1. AgAu7Sn8Sb8 (P1, triclinic): optPBE-vdW (remark: doubtful: it includes the strain energy of another functional's geometry) ΔH_f -0.05 eV per atom
2. Zr5TiN6 (P-3m1, trigonal): r2SCAN meta-GGA unit-cell edge length a 3.208 Å, lattice constant c 15.66 Å
3. Pt4Ag2Se3S3 (P3m1, trigonal): SOGGA transverse sound velocity v_t of the polycrystalline aggregate 1.562 km/s, Debye temperature (elastic) 197.5 K
4. Ga5AlN6 (Pm, monoclinic), neutral N vacancy (site 6 of 6), 24-atom cell, from the pure elements: MACE-MPA-0 (machine-learned potential) E_f 3.34 eV